Hg2Zn4TeSSe4 (C2), +3.6% shear strain between [100] and [010]
functional: HSE06
mean nearest-neighbour distance: 2.479 Å
shortest bond length from S to its first coordination sphere: 2.346 Å
distance from sulfur to the furthest atom in its first coordination sphere: 2.616 Å

BaLaCu4 (P6/mmm, no. 191), at the lattice parameters of BaLaZn4
functional: r2SCAN
mean nearest-neighbour distance: 2.947 Å
average nearest-neighbor distance at the 7-coordinate Cu site: 2.903 Å

NaInSe2 (P-6m2, no. 187), at the lattice parameters of NaTlSe2
functional: PBEsol
mean nearest-neighbour distance: 2.850 Å
average nearest-neighbor distance at the 6-coordinate In site: 3.146 Å

BeO2 (Pa-3), +2% biaxial strain in the (001) plane, other dimensions held
functional: r2SCAN
mean nearest-neighbour distance: 1.582 Å
shortest bond length from Be to its first coordination sphere: 1.813 Å
distance from beryllium to the furthest atom in its first coordination sphere: 1.859 Å